First-principles data

copper (Fm-3m), vacancy-trapped oxygen, vacancy creation plus O insertion from an O2 gas reservoir, O–Cu coordination number 4
functional: r²SCAN
remark: not checked against measurements
E_sol (no ZPE): 0.33 eV
ZPE-corrected solution energy: 0.33 eV

amorphous silicon oxycarbide with 9% C and no H (modelled as Si42C10O64), one Kr atom, at one cell's lowest site, centred 3.46 Å from the nearest atom of the undisturbed glass, closest contacts Kr to O 3.47 Å and Kr to O 3.61 Å
functional: r²SCAN on r²SCAN+rVV10 geometries
remark: not checked against measurements; the glass is a bond-switching model
incorporation energy relative to the isolated gas species (negative if bound): -0.09 eV

amorphous hydrogenated silicon carbonitride (a-SiCN:H) containing 39 at.% hydrogen (Si36N22C28H54 model), one Kr atom, lowest-energy site in one cell, centered 2.17 Å from the nearest atom of the pristine glass, shortest contact Kr–H 2.80 Å
functional: r²SCAN on r²SCAN+rVV10 geometries
remark: not checked against measurements; the glass is a bond-switching model
incorporation energy relative to the isolated gas species (negative if bound): 0.12 eV

CuAl2 (I4/mcm), Pd on Cu's site
functional: RPBE on r²SCAN geometries
remark: not checked against measurements
defect formation energy of dissolved Pd, chemical potentials fixed by bulk Pd and bulk Cu: -1.11 eV